According to HSE06-D3//r2SCAN+rVV10, Ru(EtCp)2 adsorbed on α-cristobalite SiO2(101) with 2.4 OSiMe3 and 2.4 OH per nm² (undissociated, 0.61 molecules/nm²) (remark: not checked against measurements; one of several forms of this termination) has an adsorption energy (negative if bound) of -0.70 eV.